Simulation summary

r2SCAN meta-GGA run on TiTa3Pt8 [Amm2, No. 38] finished: ΔHf = -0.86 eV atom⁻¹
r2SCAN+rVV10 run on SrCaNi2B2N2 [P4/nmm, No. 129] finished: surface energy of the most stable facet and termination = 0.62 J m-2, electron work function for the energetically most favorable surface orientation and termination = 1.95 eV
r2SCAN+rVV10 run on Na5VWSe8 [C2] finished: total magnetic moment per atom = 0.00 μB per atom
r2SCAN meta-GGA run on Ir2Te3 [R-3c, No. 167] finished: ΔHf = -0.26 eV atom⁻¹
r2SCAN meta-GGA run on PdTi8As4Te8 [R3m] finished: shear modulus G = 18 GPa, modulus of elasticity = 45 GPa
LAK run on LiSbTe2 [R-3m, No. 166] finished: calculated Eg,dir − Eg (LAK) = 0.11 eV
r2SCAN meta-GGA run on Fe3CoB4 [Pmm2, No. 25] finished: calculated density = 7.06 g cm⁻³, formation energy ΔEcp relative to the most competing phases = 15 meV atom⁻¹, cohesion energy = 5.69 eV atom⁻¹, DOS at the Fermi level = 0.44 per eV per atom
r2SCAN meta-GGA run on TaMnCo2 [Fm-3m, No. 225] finished: bulk modulus K = 203 GPa
r2SCAN meta-GGA run on Pd36B7 [C2] finished: ΔHf = -0.19 eV atom⁻¹
r2SCAN meta-GGA run on Ru5ZnAl7 [P4/nmm, No. 129] finished: total magnetic moment per atom = 0.00 μB per atom
DD-r2SCANH with spin-orbit coupling run on RuTeSe [Pmn21, No. 31] finished: calculated bandgap = 0.99 eV
r2SCAN+rVV10 run on BaLa2ZnTeSe4 [I4/mcm, No. 140] finished: total magnetic moment per atom = 0.00 μB per atom
r2SCAN+rVV10 run on Zr4P2Te3 [P-3m1, No. 164] finished: calculated density = 6.31 g cm⁻³, formation energy ΔEcp relative to the most competing phases = 48 meV atom⁻¹, cohesion energy = 5.57 eV atom⁻¹, DOS at the Fermi level = 0.41 per eV per atom
r2SCAN meta-GGA run on Ti4Nb2V2Re4Hg3 [Cmmm, No. 65] finished: ΔHf = -0.25 eV atom⁻¹
r2SCAN meta-GGA run on KMo2O4 [P-1, No. 2] finished: ΔHf = -2.04 eV atom⁻¹
r2SCAN+rVV10 run on CdS (cadmium sulfide) [C2/m, No. 12] finished: formation energy ΔEcp relative to the most competing phases = 52 meV atom⁻¹
r2SCAN meta-GGA run on Mg2Zr [P-3m1, No. 164], hydrogen interstitial (H_i) (remark: in a cell of 18 atoms) finished: binding energy of a single interstitial H atom = 0.66 eV, ΔV on adding one H atom = 3.2 Å3
r2SCAN meta-GGA run on ReOs3Ir3H6 [P63/m, No. 176] finished: ΔHf = 0.44 eV atom⁻¹
r2SCAN+rVV10 run on Na3ScGe2Se6 [C2, No. 5] finished: total magnetic moment per atom = 0.00 μB per atom
r2SCAN meta-GGA run on GaVO4 (gallium vanadate) [I-4, No. 82] finished: calculated density = 2.63 g cm⁻³, cohesion energy = 5.44 eV atom⁻¹
r2SCAN meta-GGA run on BaRh8Ga6Bi2 [P4/mmm, No. 123] finished: calculated density = 10.08 g cm⁻³, cohesion energy = 4.62 eV atom⁻¹, DOS at the Fermi level = 0.299 per eV per atom
r2SCAN+rVV10 run on InAl2N3 [P63mc] finished: calculated bandgap = 1.70 eV
r2SCAN meta-GGA run on Zr16N17 [R-3m] finished: volume = 12.2 Å^3/atom
r2SCAN meta-GGA run on Sc2InHf2N3 [P63/mmc, No. 194] finished: ΔHf = -1.65 eV atom⁻¹
r2SCAN meta-GGA run on Li24Hf12AsN23 [P31m] finished: calculated density = 7.32 g cm⁻³, formation energy ΔEcp relative to the most competing phases = 66 meV atom⁻¹, cohesion energy = 5.10 eV atom⁻¹
r2SCAN meta-GGA run on Ca3HfZn10 [Immm, No. 71] finished: total magnetic moment per atom = 0.00 μB per atom
r2SCAN+U run on NiF3 [R-3] finished: calculated density = 4.48 g cm⁻³, formation energy ΔEcp relative to the most competing phases = -94 meV atom⁻¹
optB86b-vdW run on La4SeSI4 [R-3m] finished: calculated density = 5.66 g cm⁻³, formation energy ΔEcp relative to the most competing phases = 2 meV atom⁻¹, DOS at the Fermi level = 0.36 per eV per atom
r2SCAN meta-GGA run on NaAlSi2C3 [P42/mmc, No. 131], (101) facet finished: E_surf = 1.00 J m-2
HSE06 hybrid DFT run on Li10ZnGeSi4Te4Se12 [C2, No. 5] finished: calculated bandgap = 2.44 eV
rev-vdW-DF2 run on RhHg2 [P4/mmm, No. 123] finished: total magnetic moment per atom = 0.00 μB per atom
r2SCAN meta-GGA run on Nb3Sn2B4 [Immm, No. 71] finished: ΔHf = -0.51 eV atom⁻¹